Simulation summary

formula & space group & functional & mean atomic volume [Å³/atom] \\
\hline
Rb₂Li₂P₂Se₆ & C2/m, monoclinic & r²SCAN+rVV10 & 28.5 \\